Relaxed structures from a DFT study of these cases:
- an O vacancy with added H and F near the interface of monoclinic HfO2(001) on amorphous SiO2
- an O vacancy near the interface of monoclinic HfO2(001) on amorphous SiO2

They can include metastable forms and reference structures, such as a clean host or a free molecule. Learned potentials proposed many of the starting structures, and made any amorphous part.

A periodic cell (FHHf50O177Si39, charge +2), relaxed in r2SCAN:
268
Lattice="11.4649 0 0 0.1224 11.5557 0 0 0 26.6217" pbc="T T T"
O 0.53 4.088 0.035
O 10.49 1.843 0.085
O 2.885 8.653 0.075
O 7.943 8.857 0.099
O 3.448 11.331 0.081
O 1.183 6.74 0.205
O 6.14 4.171 0.289
O 2.783 2.305 0.504
O 9.655 5.304 0.531
O 0.594 9.321 0.499
O 7.451 0.271 0.607
O 5.473 7.025 0.733
Hf 5.681 11.413 0.657
Hf 3.563 6.795 0.921
Hf 10.001 9.03 0.954
Hf 0.781 2.248 1.195
Hf 7.755 4.51 1.212
Hf 9.125 0.801 1.377
Hf 4.72 3.203 1.366
Hf 2.411 10.111 1.527
Hf 0.139 5.593 1.562
O 3.614 4.919 1.748
Hf 6.832 8.008 1.654
O 1.192 0.325 1.764
O 8.307 2.707 1.799
O 5.862 9.746 1.885
O 10.641 7.369 1.994
O 5.479 1.468 2.365
O 7.756 6.183 2.446
O 10.136 10.71 2.394
O 0.921 3.787 2.53
O 3.297 8.371 2.557
O 10.819 1.766 2.727
O 8.621 8.689 2.711
O 6.302 4.045 2.811
O 1.673 6.289 2.824
O 3.859 10.983 2.772
O 3.544 2.867 3.223
O 10.333 5.13 3.227
O 8.141 0.573 3.27
O 1.252 9.75 3.263
O 5.894 7.595 3.482
Hf 0.221 0.016 3.626
Hf 7.147 2.31 3.658
Hf 2.632 4.637 3.671
Hf 9.506 6.986 3.682
Hf 4.846 9.366 3.725
Hf 3.985 1.07 4.006
Hf 10.868 3.37 4.125
Hf 6.328 5.707 4.142
Hf 1.784 7.95 4.103
Hf 8.678 10.323 4.071
O 1.945 0.805 4.402
O 8.865 3.044 4.505
O 4.332 5.406 4.475
O 6.668 10.043 4.46
O 11.237 7.583 4.555
O 5.874 1.329 5.037
O 10.558 10.561 5.043
O 1.317 3.648 5.096
O 8.227 5.944 5.101
O 3.658 8.259 5.153
O 11.156 1.483 5.332
O 4.384 10.737 5.346
O 6.607 3.799 5.378
O 2.072 6.09 5.415
O 8.955 8.407 5.36
O 3.604 2.068 5.901
O 10.51 4.41 5.944
O 1.38 8.997 5.918
O 8.295 11.339 5.917
O 5.969 6.622 6.042
Hf 1.606 1.756 6.254
Hf 8.495 4.079 6.311
Hf 10.865 8.66 6.3
Hf 6.297 10.991 6.271
Hf 3.943 6.374 6.352
Hf 9.919 0.444 6.685
Hf 5.326 2.768 6.693
Hf 0.792 5.066 6.749
Hf 7.71 7.374 6.747
Hf 3.128 9.667 6.719
O 2.154 11.463 7.036
O 4.38 4.552 7.143
O 6.753 9.165 7.118
O 9.007 2.274 7.161
O 11.339 6.875 7.21
O 10.897 10.313 7.643
O 6.238 1.079 7.671
O 1.663 3.375 7.716
O 8.583 5.688 7.748
O 4.029 7.977 7.766
O 0.114 1.316 7.95
O 4.803 10.549 7.936
O 7.027 3.654 7.978
O 2.458 5.937 8.043
O 9.376 8.232 8.013
O 8.826 0.102 8.523
O 4.296 2.45 8.547
O 2.036 9.317 8.515
O 11.13 4.702 8.612
O 6.665 7.065 8.664
Hf 1.128 11.137 8.841
Hf 7.92 1.897 8.885
Hf 5.686 8.84 8.923
Hf 3.322 4.22 8.958
Hf 10.277 6.545 8.975
Hf 4.744 0.62 9.276
Hf 9.397 9.864 9.315
Hf 0.174 2.896 9.357
Hf 7.059 5.234 9.36
Hf 2.533 7.564 9.42
O 2.749 0.277 9.658
O 7.438 9.507 9.777
O 9.633 2.429 9.948
O 5.091 4.93 9.853
O 0.555 7.1 9.902
O 11.294 10.101 10.188
O 6.644 0.844 10.284
O 2.01 3.188 10.313
O 8.931 5.496 10.379
O 4.45 7.748 10.393
O 0.493 0.98 10.536
O 7.305 3.362 10.524
O 5.181 10.238 10.528
O 2.836 5.604 10.656
O 9.719 7.927 10.705
O 4.372 1.646 11.078
O 2.136 8.817 11.126
O 9.009 10.994 11.17
O 11.237 3.911 11.258
Hf 2.353 1.214 11.507
Hf 9.206 3.811 11.456
O 6.732 6.166 11.534
Hf 4.723 5.945 11.625
Hf 7.098 10.43 11.626
Hf 0.197 8.192 11.693
Hf 6.178 2.186 11.794
Hf 10.851 11.381 11.781
Hf 3.883 9.465 11.902
Hf 1.583 4.583 12.045
Hf 8.512 7.062 12.178
O 3.051 11.148 12.338
O 7.634 8.76 12.463
O 5.112 3.851 12.558
O 1.479 6.845 12.622
O 11.067 9.746 12.72
O 2.595 2.889 12.827
O 7.935 2.924 12.945
O 7.221 0.619 12.953
O 4.034 7.701 13.003
O 0.69 0.626 13.133
O 9.277 5.044 13.072
O 5.489 10.479 13.103
O 10.47 7.098 13.185
F 9.704 1.195 13.335
O 3.317 5.376 13.285
O 4.843 1.586 13.616
Si 4.042 3.088 13.561
O 0.427 4.754 13.645
Si 2.757 6.872 13.622
Si 8.203 1.593 13.801
Si 10.573 5.601 13.932
Si 5.057 0.025 14.259
O 1.633 9.814 14.279
O 7.997 6.826 14.478
Si 0.862 11.278 14.476
H 7.765 5.901 14.633
O 3.842 3.467 15.073
O 2.356 7.405 15.097
O 3.93 11.027 15.067
O 10.828 10.986 15.081
O 6.14 0.225 15.437
O 8.116 1.738 15.389
O 9.025 9.024 15.439
O 10.318 5.401 15.523
Si 1.654 8.799 15.563
O 1.547 0.435 15.702
Si 8.24 7.694 15.896
O 0.105 8.615 15.976
Si 10.38 9.727 16.002
Si 6.797 1.383 16.345
Si 2.925 11.149 16.315
O 5.914 2.738 16.485
Si 4.526 3.595 16.521
O 6.775 7.918 16.459
O 4.743 5.18 16.737
O 2.464 9.628 16.707
Si 10.264 5.82 17.096
O 9.036 6.889 17.053
O 3.463 0.38 17.543
O 0.181 6.513 17.54
O 10.104 10.23 17.489
O 3.455 3.029 17.569
O 4.556 7.721 17.65
O 7.131 0.804 17.801
Si 6.042 8.357 17.833
Si 4.203 6.155 17.929
O 6.26 9.942 17.891
O 2.632 5.981 18.135
O 10.002 4.655 18.216
Si 3.06 1.707 18.403
O 1.484 1.655 18.699
Si 1.207 6.337 18.78
Si 6.981 11.08 18.796
Si 10.018 10.542 19.069
O 5.021 5.659 19.226
O 6.643 7.729 19.205
O 10.715 0.335 19.375
O 8.428 10.665 19.406
O 1.309 7.696 19.621
O 3.971 1.735 19.714
Si 10.704 4.349 19.693
O 0.657 5.134 19.704
Si 0.344 1.426 19.835
O 10.725 9.348 19.902
O 10.977 2.793 19.966
O 5.899 11.344 19.953
Si 6.157 6.442 20.065
O 7.412 5.484 20.324
Si 0.707 8.896 20.495
O 1.793 10.111 20.456
Si 4.781 0.787 20.738
O 9.808 4.858 20.938
O 1.113 0.973 21.204
O 5.815 1.712 21.546
O 5.459 6.83 21.48
O 3.623 0.009 21.589
Si 8.339 5.014 21.566
Si 2.148 11.226 21.598
O 5.232 4.205 21.972
O 0.522 8.454 22.045
O 7.755 3.588 22.131
Si 6.251 3.01 22.378
Si 5.031 5.704 22.563
O 8.303 6.176 22.718
O 1.669 10.594 23.031
O 3.534 5.827 23.091
Si 0.714 9.306 23.407
O 6.077 2.508 23.917
O 5.991 5.831 23.86
Si 7.386 6.596 24.007
O 10.742 9.773 23.957
O 10.142 0.686 24.306
O 1.695 4.689 24.345
O 7.119 8.164 24.254
O 11.228 2.985 24.395
Si 3.207 5.177 24.546
O 8.261 10.433 24.492
O 3.541 1.433 24.575
O 1.324 8.381 24.584
O 10.692 5.501 24.746
Si 9.796 10.764 24.789
Si 4.811 2.442 24.896
O 4.125 3.893 24.938
Si 0.32 4.36 25.044
Si 11.091 1.61 25.183
O 8.126 6.022 25.342
Si 7.268 9.418 25.281
O 1.128 1.082 25.663
O 3.448 6.23 25.692
O 5.93 10.194 25.713
Si 9.681 6.215 25.776
Si 2.763 1.101 25.961
O 10.139 7.724 26.004
Si 1.383 8.219 26.181
O 5.216 1.834 26.368
O 9.968 10.776 26.412

A periodic cell (FHHf50O177Si39, charge +2), relaxed in r2SCAN:
268
Lattice="11.4649 0 0 0.1224 11.5557 0 0 0 26.6217" pbc="T T T"
O 0.524 4.079 0.019
O 10.482 1.833 0.059
O 2.893 8.648 0.058
O 7.949 8.868 0.105
O 3.448 11.32 0.074
O 1.205 6.723 0.211
O 6.108 4.165 0.27
O 2.773 2.296 0.488
O 9.659 5.287 0.549
O 0.599 9.303 0.488
O 7.456 0.278 0.585
Hf 5.684 11.419 0.632
O 5.5 7.022 0.714
Hf 3.587 6.793 0.88
Hf 10.003 9.028 0.943
Hf 0.771 2.248 1.176
Hf 7.728 4.523 1.186
Hf 4.697 3.2 1.344
Hf 9.123 0.809 1.359
Hf 2.408 10.107 1.512
Hf 0.136 5.59 1.553
O 1.185 0.324 1.749
O 3.6 4.929 1.731
Hf 6.839 8.018 1.653
O 8.297 2.721 1.777
O 5.856 9.754 1.87
O 10.641 7.371 1.989
O 5.471 1.476 2.346
O 7.754 6.189 2.438
O 10.13 10.717 2.378
O 0.916 3.787 2.515
O 3.293 8.372 2.542
O 10.812 1.771 2.713
O 8.623 8.696 2.719
O 6.295 4.06 2.795
O 1.651 6.291 2.834
O 3.847 10.989 2.763
O 3.538 2.879 3.207
O 10.338 5.145 3.233
O 8.137 0.585 3.254
O 1.248 9.76 3.252
O 5.89 7.608 3.473
Hf 0.223 0.025 3.611
Hf 7.147 2.326 3.635
Hf 2.627 4.651 3.657
Hf 9.512 6.997 3.681
Hf 4.842 9.38 3.708
Hf 3.98 1.082 3.987
Hf 10.864 3.38 4.11
Hf 6.332 5.721 4.13
Hf 1.777 7.958 4.089
Hf 8.682 10.34 4.063
O 1.939 0.828 4.388
O 6.667 10.061 4.448
O 8.858 3.054 4.497
O 4.329 5.425 4.461
O 11.229 7.613 4.552
O 5.871 1.351 5.018
O 10.555 10.591 5.035
O 1.311 3.672 5.08
O 8.226 5.967 5.095
O 3.652 8.283 5.138
O 11.155 1.513 5.329
O 4.381 10.763 5.325
O 6.605 3.823 5.365
O 2.066 6.114 5.405
O 8.96 8.43 5.389
O 3.602 2.088 5.886
O 10.503 4.422 5.93
O 1.373 9.011 5.908
O 8.294 11.369 5.91
O 5.973 6.644 6.036
Hf 1.604 1.789 6.241
Hf 8.493 4.108 6.3
Hf 3.943 6.397 6.325
Hf 10.867 8.669 6.315
Hf 6.295 11.016 6.251
Hf 9.914 0.484 6.669
Hf 5.326 2.792 6.67
Hf 0.771 5.1 6.733
Hf 3.118 9.704 6.691
Hf 7.708 7.394 6.755
O 2.127 11.49 7.015
O 4.385 4.579 7.128
O 6.748 9.187 7.102
O 9.013 2.318 7.169
O 11.279 6.877 7.191
O 10.875 10.348 7.644
O 6.241 1.111 7.652
O 1.653 3.405 7.7
O 8.57 5.708 7.748
O 4.029 8.011 7.743
O 4.798 10.582 7.907
O 0.107 1.344 7.963
O 7.012 3.682 7.973
O 2.465 5.962 8.007
O 9.365 8.251 8.1
O 8.829 0.168 8.512
O 4.295 2.486 8.527
O 2.031 9.36 8.477
O 11.122 4.724 8.601
O 6.663 7.098 8.68
Hf 1.117 11.165 8.832
Hf 7.919 1.963 8.897
Hf 3.32 4.249 8.93
Hf 5.692 8.876 8.91
Hf 10.239 6.543 9.028
Hf 4.753 0.652 9.235
Hf 2.567 7.596 9.348
Hf 9.368 9.958 9.296
Hf 0.17 2.933 9.351
Hf 7.038 5.247 9.367
O 2.735 0.336 9.605
O 7.42 9.613 9.724
O 0.569 7.178 9.774
O 5.051 4.958 9.873
O 9.639 2.487 9.986
O 11.283 10.096 10.205
O 6.628 0.908 10.256
O 2.021 3.216 10.288
O 8.882 5.457 10.364
O 4.463 7.787 10.382
O 7.3 3.399 10.52
O 5.154 10.302 10.495
O 0.466 0.979 10.592
O 2.779 5.684 10.642
O 9.789 7.759 10.925
O 2.163 8.86 11.025
O 4.357 1.652 11.055
O 9.004 11.028 11.15
O 11.281 4.01 11.221
Hf 2.365 1.258 11.446
Hf 9.252 3.84 11.516
Hf 0.256 8.314 11.51
Hf 4.64 6.011 11.635
O 6.662 6.16 11.573
Hf 7.049 10.54 11.589
Hf 6.136 2.285 11.778
Hf 3.868 9.539 11.887
Hf 10.827 11.349 11.867
Hf 1.572 4.616 12.029
Hf 8.306 7.056 12.329
O 7.49 8.823 12.331
O 2.872 11.147 12.307
O 5.019 3.897 12.574
O 1.236 6.965 12.696
O 11.007 9.666 12.75
O 2.548 2.901 12.795
O 7.08 0.757 12.915
O 7.901 2.998 12.925
O 9.644 5.289 13.012
O 3.874 7.781 12.961
O 5.407 10.549 13.068
O 3.211 5.486 13.234
O 0.491 0.696 13.311
F 9.416 0.694 13.449
O 4.749 1.62 13.621
O 10.259 2.943 13.643
Si 3.971 3.101 13.577
Si 2.602 6.955 13.617
H 11.014 2.321 13.707
Si 8.159 1.655 13.797
O 0.67 4.704 13.81
Si 10.594 4.526 14.139
Si 5.01 0.076 14.254
O 8.191 6.988 14.293
O 1.545 9.873 14.377
Si 0.781 11.323 14.637
O 3.727 3.519 15.071
O 2.323 7.461 15.119
O 3.879 11.078 15.054
O 10.804 10.982 15.302
O 6.108 0.25 15.413
O 8.016 1.843 15.375
Si 1.642 8.842 15.647
O 9.052 9.027 15.634
O 10.274 4.647 15.701
O 1.538 0.496 15.798
Si 8.348 7.568 15.781
O 0.137 8.613 16.167
Si 10.386 9.702 16.212
Si 6.726 1.428 16.331
Si 2.936 11.194 16.353
O 5.787 2.74 16.484
Si 4.423 3.634 16.523
O 6.912 7.714 16.482
O 4.641 5.212 16.726
O 9.212 6.664 16.823
O 2.508 9.669 16.751
Si 10.294 5.503 17.095
O 0.284 6.152 17.378
O 3.504 0.434 17.559
O 3.362 3.074 17.59
O 4.668 7.745 17.658
O 10.145 10.189 17.703
O 7.096 0.83 17.769
Si 6.198 8.291 17.802
O 6.441 9.88 17.817
Si 4.248 6.203 17.956
O 2.693 6.127 18.297
Si 3.042 1.737 18.433
O 9.982 4.577 18.405
O 1.473 1.62 18.747
Si 1.167 6.325 18.731
Si 6.973 11.091 18.752
O 5.136 5.64 19.182
O 6.75 7.71 19.225
Si 9.971 10.628 19.236
O 0.98 7.772 19.411
O 10.665 0.435 19.469
O 8.38 10.796 19.498
O 3.949 1.781 19.75
Si 10.756 4.36 19.849
O 0.675 5.2 19.78
O 5.8 11.317 19.827
Si 0.373 1.433 19.93
Si 6.24 6.421 20.063
O 11.109 2.835 20.172
O 10.62 9.498 20.188
O 7.485 5.462 20.372
O 1.789 10.042 20.447
Si 0.628 8.892 20.503
Si 4.774 0.768 20.701
O 9.869 4.859 21.101
O 1.153 0.905 21.26
O 5.856 1.651 21.507
O 5.495 6.787 21.466
Si 8.367 4.988 21.642
Si 2.181 11.144 21.594
O 3.771 11.507 21.56
O 5.245 4.157 21.946
O 0.584 8.347 22.036
O 7.765 3.55 22.163
Si 6.259 2.958 22.352
Si 5.04 5.658 22.534
O 8.297 6.14 22.801
O 3.536 5.788 23.046
O 1.725 10.496 23.027
Si 0.744 9.226 23.387
O 6.048 2.462 23.89
O 5.963 5.783 23.865
O 10.776 9.735 23.925
Si 7.347 6.555 24.059
O 10.157 0.653 24.278
O 1.667 4.734 24.333
O 7.083 8.124 24.295
O 11.248 2.962 24.376
Si 3.198 5.17 24.511
O 8.287 10.379 24.462
O 3.521 1.403 24.559
O 1.323 8.308 24.582
O 10.641 5.462 24.745
Si 9.823 10.723 24.756
Si 4.786 2.42 24.868
O 4.087 3.865 24.908
Si 0.304 4.35 25.028
Si 11.092 1.587 25.159
Si 7.275 9.406 25.276
O 8.08 5.992 25.414
O 1.121 1.056 25.658
O 3.472 6.222 25.657
O 5.946 10.203 25.694
Si 9.657 6.19 25.79
Si 2.753 1.083 25.95
O 10.123 7.698 26.005
Si 1.392 8.198 26.177
O 5.197 1.826 26.347
O 9.983 10.753 26.382

A periodic cell (FHHf50O177Si39, charge +1, net moment 1 μB), relaxed in r2SCAN:
268
Lattice="11.4649 0 0 0.1224 11.5557 0 0 0 26.6217" pbc="T T T"
O 0.531 4.098 0.036
O 10.485 1.86 0.09
O 2.886 8.659 0.084
O 7.94 8.852 0.095
O 3.443 11.336 0.072
O 1.185 6.746 0.204
O 6.156 4.175 0.285
O 2.784 2.312 0.501
O 9.646 5.315 0.516
O 0.592 9.33 0.507
O 7.447 0.267 0.625
O 5.473 7.02 0.745
Hf 5.676 11.416 0.669
Hf 3.56 6.797 0.931
Hf 10 9.034 0.961
Hf 0.781 2.255 1.198
Hf 7.764 4.51 1.222
Hf 9.128 0.802 1.387
Hf 4.731 3.208 1.362
Hf 2.416 10.12 1.533
Hf 0.141 5.601 1.565
O 3.619 4.917 1.738
Hf 6.837 8.003 1.66
O 1.194 0.332 1.758
O 8.31 2.705 1.793
O 5.867 9.74 1.879
O 10.643 7.374 1.991
O 5.487 1.473 2.357
O 10.144 10.71 2.398
O 0.927 3.793 2.527
O 7.766 6.183 2.456
O 3.306 8.376 2.559
O 10.822 1.772 2.722
O 8.626 8.692 2.709
O 6.306 4.048 2.809
O 1.688 6.296 2.81
O 3.878 10.993 2.753
O 3.562 2.877 3.22
O 10.347 5.142 3.226
O 8.161 0.583 3.287
O 1.269 9.762 3.268
O 5.909 7.601 3.49
Hf 0.228 0.026 3.63
Hf 7.16 2.32 3.665
Hf 2.642 4.643 3.672
Hf 9.514 6.994 3.692
Hf 4.855 9.371 3.725
Hf 4 1.077 4.005
Hf 10.877 3.376 4.128
Hf 1.796 7.954 4.11
Hf 8.688 10.32 4.08
Hf 6.341 5.71 4.154
O 1.959 0.819 4.383
O 6.674 10.055 4.444
O 8.871 3.083 4.477
O 4.343 5.417 4.464
O 11.249 7.59 4.548
O 5.892 1.332 5.031
O 10.572 10.569 5.039
O 1.332 3.661 5.085
O 8.246 5.949 5.114
O 3.676 8.267 5.151
O 11.166 1.489 5.311
O 4.392 10.747 5.331
O 6.619 3.804 5.374
O 2.088 6.106 5.402
O 8.967 8.407 5.359
O 3.623 2.07 5.895
O 1.394 8.991 5.918
O 8.307 11.294 5.935
O 10.524 4.395 5.955
O 5.986 6.611 6.05
Hf 1.617 1.767 6.243
Hf 8.505 4.081 6.322
Hf 10.877 8.656 6.313
Hf 6.305 10.981 6.273
Hf 3.957 6.385 6.354
Hf 9.931 0.44 6.682
Hf 5.344 2.772 6.694
Hf 3.141 9.677 6.72
Hf 0.802 5.094 6.753
Hf 7.73 7.367 6.77
O 2.161 11.469 7.008
O 8.946 2.233 7.065
O 4.4 4.557 7.126
O 6.741 9.14 7.09
O 11.338 6.886 7.208
O 10.917 10.306 7.639
O 6.252 1.073 7.658
O 1.696 3.384 7.694
O 8.613 5.674 7.781
O 4.045 7.982 7.761
O 0.133 1.336 7.909
O 4.821 10.553 7.92
O 7.041 3.665 7.989
O 2.485 5.947 8.027
O 9.38 8.226 8.014
O 8.886 0.126 8.537
O 4.331 2.463 8.544
O 2.063 9.339 8.51
O 11.204 4.75 8.593
O 6.704 7.06 8.691
Hf 1.136 11.155 8.829
Hf 7.926 1.898 8.857
Hf 5.702 8.838 8.926
Hf 3.373 4.24 8.952
Hf 10.269 6.545 9.03
Hf 4.766 0.625 9.275
Hf 0.234 2.935 9.307
Hf 9.413 9.85 9.333
Hf 7.129 5.234 9.423
Hf 2.545 7.581 9.423
O 2.768 0.304 9.619
O 9.665 2.611 9.699
O 7.429 9.574 9.72
O 5.137 4.917 9.869
O 0.572 7.117 9.879
O 11.329 10.115 10.181
O 6.663 0.857 10.276
O 2.069 3.207 10.286
O 4.475 7.759 10.394
O 0.515 1.004 10.491
O 7.365 3.316 10.548
O 8.99 5.447 10.459
O 5.17 10.259 10.508
O 2.874 5.63 10.634
O 9.719 7.953 10.698
O 4.396 1.625 11.085
O 2.146 8.814 11.112
O 11.294 3.992 11.208
O 9.022 10.951 11.154
Hf 9.285 3.628 11.441
Hf 2.372 1.231 11.472
O 6.748 6.15 11.535
Hf 4.741 5.953 11.633
Hf 7.085 10.509 11.591
Hf 0.176 8.199 11.676
Hf 6.208 2.193 11.843
Hf 10.86 11.405 11.762
Hf 3.885 9.48 11.894
Hf 1.616 4.601 12.004
F 9.928 1.773 12.158
Hf 8.415 7.109 12.316
O 2.994 11.144 12.304
O 7.546 8.805 12.383
O 5.105 3.849 12.565
O 1.492 6.857 12.6
O 11.023 9.724 12.712
O 2.598 2.891 12.792
O 7.227 0.651 12.944
O 7.866 2.961 13.045
O 4.037 7.729 13.006
O 10.488 6.919 13.07
O 5.461 10.515 13.085
O 0.626 0.628 13.16
O 9.436 4.74 13.318
O 3.347 5.401 13.268
O 4.829 1.595 13.634
Si 4.026 3.087 13.558
Si 2.761 6.887 13.607
O 0.569 4.728 13.681
Si 8.241 1.584 13.912
H 8.727 4.41 13.893
Si 10.739 5.58 14.009
Si 5.029 0.032 14.264
O 8.084 6.846 14.302
O 1.587 9.821 14.277
Si 0.791 11.273 14.486
O 3.871 11.043 15.035
O 3.754 3.45 15.064
O 2.323 7.405 15.079
O 10.757 10.976 15.079
O 6.095 0.198 15.46
O 7.91 1.911 15.48
Si 1.61 8.794 15.546
O 8.964 9.026 15.497
O 10.543 5.464 15.595
O 1.479 0.418 15.72
Si 8.179 7.609 15.718
O 11.524 8.601 15.948
Si 10.324 9.713 16.013
O 6.711 7.862 16.324
Si 2.876 11.138 16.293
Si 6.667 1.381 16.404
Si 4.351 3.564 16.549
O 5.682 2.645 16.639
O 2.43 9.613 16.693
O 4.607 5.14 16.753
O 8.92 6.806 16.945
Si 10.224 5.88 17.137
O 3.423 0.369 17.517
O 10.142 10.245 17.512
O 3.216 3.028 17.556
O 4.519 7.697 17.597
O 11.484 6.69 17.731
Si 6.033 8.286 17.722
O 7.06 0.76 17.833
Si 4.106 6.158 17.914
O 6.237 9.872 17.859
O 2.523 6.04 18.098
O 10.001 4.656 18.207
Si 2.968 1.669 18.389
O 1.41 1.517 18.737
Si 1.147 6.389 18.846
Si 6.925 11.009 18.784
O 6.63 7.637 19.097
Si 9.972 10.507 19.09
O 4.901 5.66 19.23
O 8.373 10.585 19.396
O 10.606 0.315 19.494
O 3.939 1.724 19.662
Si 10.685 4.348 19.684
O 0.637 5.137 19.73
O 1.353 7.699 19.741
Si 0.272 1.395 19.884
O 10.7 9.312 19.913
O 5.833 11.28 19.942
O 10.955 2.794 19.96
Si 6.105 6.407 20.008
O 7.343 5.424 20.282
Si 0.682 8.914 20.538
O 1.739 10.153 20.489
Si 4.747 0.781 20.694
O 9.766 4.858 20.913
O 1.049 0.998 21.27
O 5.456 6.827 21.445
O 5.796 1.719 21.475
Si 8.293 5.005 21.526
O 3.583 0.052 21.587
Si 2.112 11.262 21.629
O 5.203 4.205 21.969
O 7.726 3.583 22.119
O 0.487 8.489 22.088
Si 6.221 2.999 22.343
Si 5.023 5.715 22.542
O 8.267 6.189 22.659
O 3.533 5.846 23.089
O 1.67 10.617 23.069
Si 0.709 9.334 23.443
O 5.985 5.851 23.838
O 6.047 2.47 23.874
Si 7.384 6.612 23.97
O 10.743 9.8 24.002
O 7.12 8.18 24.237
O 10.12 0.711 24.32
O 1.711 4.685 24.35
O 11.227 3.001 24.397
Si 3.22 5.187 24.544
O 8.253 10.448 24.504
O 3.521 1.445 24.572
O 1.328 8.393 24.598
O 10.713 5.521 24.742
Si 9.782 10.789 24.812
Si 4.804 2.439 24.882
O 4.144 3.903 24.925
Si 0.33 4.372 25.045
Si 11.083 1.63 25.189
O 8.143 6.035 25.29
Si 7.261 9.422 25.283
O 1.119 1.093 25.663
O 3.455 6.236 25.696
O 5.925 10.196 25.717
Si 9.684 6.228 25.762
Si 2.755 1.109 25.961
O 10.142 7.735 26.003
Si 1.384 8.228 26.194
O 5.217 1.838 26.355
O 9.958 10.797 26.432
